Calculated properties

Task: estimate the r2SCAN meta-GGA result for pyrochlore europium stannate (at a temperature of 600 K).
Answer: phononic part of the thermal conductivity 3.9 W/m-K, lattice thermal conductivity κ_pure of isotopically pure material 3.9 W/m-K, κ_L at 100 nm grain size 2.6 W/m-K, phonon thermal diffusivity 1.3 mm²/s, isochoric heat capacity Cv 2.94 MJ/(m³ K) and heat-capacity-weighted anharmonic linewidth-to-frequency ratio in percent 4.2